Calculated properties

At the HSE06 ΔSCF on r²SCAN geometries level, an O atom (of a hydroxyl; neighbours Zn at 2.02 Å (which has 5 O), In at 2.29 Å (5 O), In at 2.34 Å (4 O); H at 0.985 Å; 0.99 Å from the defect) at interstitial H (charge -1; as a hydroxyl; nearest metals Zn at 2.4 Å, In at 2.5 Å, In at 2.5 Å, In at 2.6 Å and In at 2.9 Å) in In-Ga-Zn oxide (amorphous, 2:3:1 metal atomic ratio) (remark: a learned potential made the glass; metals trap two of the electrons, and in HSE06 such forms are almost never as stable as charge +1; includes a lasting rearrangement of the glass; without the cell's charged background, about 0.2 eV higher per unit of positive charge) shows an O 1s chemical shift in binding energy, referenced to the average of all O sites in the defect-free film of 0.31 eV.
According to HSE06, a boron atom occupying a silicon lattice site neighboring hydrogen in an interstitial position in β-Si3N4 (net spin 0 μB at charge 0 and 1 μB at charge -1, in a metastable form at charge -1) (remark: it has rearranged away from the named sites; one charge is never the lowest (negative U); one vibration describes it poorly; such values missed their lab check) has a HR factor, q = 0, starting at the q = -1 geometry of 13, an effective phonon energy ħΩ in charge state 0, along the 0/-1 configuration coordinate of 106 meV, an effective phonon energy ħΩ in charge state -1, along the 0/-1 configuration coordinate of 116 meV and a free-to-bound emission linewidth at 0 K (hole capture in charge state -1) of 0.61 eV.
At the PBEsol on r²SCAN+rVV10 geometries level, a free-standing (111) slab of polar orthorhombic (Pca21) ZrO2 with 5 cation layers (polar axis c, with 1 H2O taken up on each face per 46 Å² cell) (remark: not checked against measurements; includes the effect of the field from its faces' net charge; it may have no barrier to the lower form; only metastable) shows a surface excess energy per unit area relative to the parent crystal and gaseous H2O at 0 K, averaged over both sides of 0.757 J m-2 and a total energy referenced to the bulk monoclinic (P21/c) crystal and isolated H2O molecules at T = 0 K of 268.6 meV per cation.
According to HSE06 ΔSCF on r²SCAN geometries, an In atom (neighbours O at 2.05, 2.09, 2.13, 2.19 and 2.25 Å; nearest metal Ga at 3.07 Å) in In-Ga-Zn oxide (amorphous, 1:3:6 metal atomic ratio) (defect-free, quenched sample 2) (remark: not checked against measurements; a learned potential made the glass) has an In 3d chemical shift in binding energy, referenced to the average of all In sites in the defect-free film of 0.28 eV.
At the r²SCAN+rVV10//rev-vdW-DF2 level, the reaction CH2C(CH)OH* → CH2C(CH)O* + H* on Ru(0001) (remark: the same calculation in rev-vdW-DF2 missed its lab check) shows an E_a from the adsorbed reactant of 0.66 eV.
At the HSE06 level, Zn on Al's site in α-Al2O3 (R-3c) (charge +1, spin 1, about C3 symmetry, nucleus: Al with 6 O at 1.84 to 1.99 Å, 1.99 Å from the atom with the most spin) shows a quadrupole coupling constant C_Q(²⁷Al) of 4.22 MHz, an asymmetry parameter η of 0.00, a Voronoi atomic spin population ρ of -0.008 electrons, a PAW-sphere s spin population of the atom of -0.002 electrons, an integrated p spin density inside the atomic PAW sphere of -0.004 electrons and an atomic d spin population ρ_d (PAW sphere) of -0.002 electrons.
According to B2GP-PLYP-D3(BJ)//ωB97X-D3(BJ), gaseous Zn(SiH3) (name: (silyl)zinc) (remark: not checked against measurements) has a vertical IE of 7.04 eV, an adiabatic ionisation potential (AIP) of 6.78 eV, an electron affinity at the fixed neutral geometry of 0.92 eV, an EA (adiabatic) of 1.21 eV and a VDE of the anion of 1.49 eV.
At the r²SCAN+rVV10 level, methoxo(methyl)bis(methylcyclopentadienyl)hafnium adsorbed on a full inhibitor layer of (dimethylamino)trimethylsilane (bound by SiMe3(NMe2) → SiC5H14N* + ½ H2; 2.0 per nm²), less one molecule per cell, on bare W(110) surface (1.48 nm² cell) shows a d(C_ads–W_surf), shortest of 2.13 angstrom, a Hf height of the precursor above the pristine layer's top heavy atom of -0.4 angstrom and a total Bader charge of the adsorbed molecule of -1.29 e.
At the HSE06 level, a copper atom occupying a titanium lattice site in anatase TiO2 (charge -2, spin 1/2, about C2v symmetry, nucleus: O with 2 Ti at 1.86 to 1.93 Å and 1 Cu at 1.96 Å, 1.96 Å from the atom with the most spin, mean of 2 alike) shows an integrated p spin density inside the atomic PAW sphere of 0.036 electrons.
At the r²SCAN level, interstitial Si in TiC (Fm-3m) shows a partial charge on silicon from Bader analysis of 2.58 e, a local magnetic moment on Si of 0.0 μ_B, a defect relaxation volume of 17.8 Å3, a shortest Si-C interatomic distance of 1.83 angstrom and a shortest Si-Ti interatomic distance of 2.25 angstrom.
According to r²SCAN+rVV10, acetic acid adsorbed on amorphous InGaZnO4 with 6.9 OH per nm² (coverage 0.86 per nm², intact) (remark: not checked against measurements; one small patch, and a learned potential made the glass; the surface is metastable, as it has a lower form) has an adsorption energy, defined as E(adsorbate/surface) − E(surface) − E(free adsorbate) of -1.39 eV.
According to RPBE//rev-vdW-DF2, the reaction Ni(tmeda)Cl* → Ni(tmeda)* + Cl* on Ni/Si-terminated NiSi(111) (tmeda: tetramethylethylenediamine) (remark: this method puts whole depositions too far uphill) has a surface reaction energy ΔE, each adsorbate in its own cell of -0.87 eV.